DFT results

Q: What does r2SCAN give for ZnZrPN (R-3m)?
A: The quadrupole coupling size (N) is 0.577 MHz and the highest NQR line (N) is 0.433 MHz.